ZrTaNb2 [P4/mmm] by DFT (r2SCAN) -> electronic density of states near the Fermi level (within about 0.4 eV) 1.416 states/eV per atom
CrPO5, N atom occupying a P lattice site (N_P) in a sheet, 1 in 4 by r2SCAN+rVV10 -> VBM depth below vacuum 7.54 eV
YAgSe2 [P-3m1], (11-20) surface plane, 12.1 Å film by DFT (r2SCAN) -> VBM depth below vacuum 5.45 eV
CdZn5S5Se [Cm], neutral S monovacancy (V_S) (site 2 of 5), 36-atom cell by hybrid DFT (HSE06) -> calculated largest energy gap near the Fermi level 2.600 eV, calculated E_gap (HOMO-LUMO) 2.600 eV
K2MgZrSe3S [Pm] by DFT (r2SCAN) (remark: doubtful) -> directional harmonic mean hole mass ⟨1/mh*⟩⁻¹ 0.564 m_e
HgGa2S2Se2 [C2] by PET-OMat-S (machine-learned potential) -> Hill shear modulus 20.01 GPa, Hill-averaged Young's modulus 50.13 GPa, Poisson's ratio from the Hill-averaged bulk and shear moduli 0.253
Mn2IrAl [F-43m], (1 1 0) surface plane, 8.3 Å film by DFT (PBEsol) (remark: doubtful) -> magnetic moment per atom 0.95 Bohr magnetons per atom
Sc3RuPt2, (10-10) slab, about 12 Å thick ({211} on the underlying cubic axes), with Cu for the outermost Pt by DFT (PBEsol) -> work function φ 3.46 eV
BaSrO2 [P-6m2], (11-20) surface plane, 5.5 Å film by DFT (r2SCAN) -> surface energy per unit area 0.95 J/m^2
CaZnO2 [Pnma], (001) surface, 16.0 Å film by DFT (LDA) (remark: doubtful: it includes the strain energy of another functional's geometry) -> surface energy per unit area 1.37 J/m^2
Y2CoZn [P4/mmm], (1 1 0) surface plane, 9.6 Å film by BLYP -> electronic density of states near the Fermi level (within about 0.2 eV) 0.830 states/eV per atom, maximum atom-resolved spin moment 0.001 μ_B
MgCd2ZnSe4 [P-42m], neutral Mg on the Zn site (Mg_Zn), 32-atom cell, from the pure elements by r2SCAN+SOC (remark: doubtful: it includes the strain energy of another functional's geometry) -> formation enthalpy -1.33 eV
Cs2MnF2Cl4 [I4/mmm] by DFT (PBEsol) (remark: without LO-TO splitting) -> top zone-centre optical mode 614 cm^-1
V4InC2As [P-6m2], (11-20) surface, 7.6 Å film by BEEF-vdW -> calculated bandgap 0.00 eV
CdZn3Se4 [Amm2], Sb atom occupying a Se lattice site (Sb_Se) (next to 2 Cd and 2 Zn), 1 in 16 by DFT (PBEsol) -> substitution energy 2.49 eV
W6Ag, (110) slab, about 8 Å thick ({521} on the underlying cubic axes) by DFT (LDA) -> work function φ 4.36 eV
CrIr3 [P6_3/mmc], neutral Cr monovacancy (V_Cr), 24-atom cell by DFT (PBEsol) -> electronic density of states near the Fermi level (within about 0.4 eV) 0.780 states/eV per atom, maximum atom-resolved spin moment 0.000 μ_B
In2PSb [Cm], (010) surface, 8.8 Å film by HISS+SOC -> calculated minimum direct band gap 1.821 eV
Cd4ZnS4Te [I-4m2] by Stillinger-Weber (force field) -> Hill shear modulus 30.24 GPa, Hill-averaged Young's modulus 78.16 GPa, c11 113.7 GPa, c12 34.25 GPa, c13 44.31 GPa, c33 92.71 GPa
zirconium(IV) pyrophosphate (ZrP2O7) [Pnnm], (0 0 1) surface plane, 8.2 Å film by HSE03 -> conduction band minimum below the vacuum level 5.15 eV
FeTaTe3 [P21/m], sheet, 1 layer by rev-vdW-DF2 -> magnetic moment per atom 0.36 Bohr magnetons per atom
MgCd6ZnSe8 [I-4m2], Sb atom occupying a Se lattice site (Sb_Se) (next to 3 Cd and 1 Mg), 1 in 16 by DFT (r2SCAN) (remark: doubtful) -> total magnetization of the cell 1 μ_B, maximum atom-resolved spin moment 0.328 μ_B
TiNb [I4/mmm], (110) surface, 8.2 Å film by DFT (PBEsol) -> electronic density of states near the Fermi level (within about 0.2 eV) 1.412 states/eV per atom
Na3Ca2BiO6 [Fddd], (0 0 1) surface plane, 14.9 Å film by DFT (LDA) -> calculated minimum direct band gap 1.552 eV
ScCu6O8 [Fm-3m], neutral Cu monovacancy (V_Cu), 30-atom cell by DFT (PBEsol) -> electronic density of states near the Fermi level (within about 0.4 eV) 0.424 states/eV per atom
Pt3Al [I4/mcm], Ga substituting for Al, 1 in 8 by rMS-RPBEl (remark: doubtful: it includes the strain energy of another functional's geometry) -> substitution energy 1.11 eV
Ti8Fe6IrRh [I4/mmm] by PBEsol+DMFT -> largest lasting magnetic moment of any d shell in the paramagnetic regime 0.387 μ_B, largest instantaneous d-shell magnetic moment 1.726 μ_B, mass enhancement m*/m 1.428
Sc2CrF8 [C2/m], (1 1 0) surface plane, 15.3 Å film by DFT (PBEsol) -> magnetic moment per atom 0.36 Bohr magnetons per atom
Ta3NbW4 [Pmmm], neutral Ta vacancy (site 1 of 2), 32-atom cell by DFT (r2SCAN) -> electronic density of states near the Fermi level (within about 0.4 eV) 0.766 states/eV per atom
TiNb2Sn [F-43m], (1 1 0) surface plane, 9.3 Å film by hybrid DFT (HSE06) -> work function φ 4.33 eV
RhPt2CuAl8 [P422], Ni substituting for Pt (next to 8 Al and 2 Cu), 1 in 4 by DFT (r2SCAN) -> unit cell dimension a 5.915 Å, c-axis lattice parameter 5.246 Å, average distance from the impurity site to the 10 nearest atoms 2.511 Å, change in cell volume per atom -1.684 %
MgRuGa, (110) film, about 14 Å thick, with Al for the outermost Ga by HISS -> calculated bandgap 0.00 eV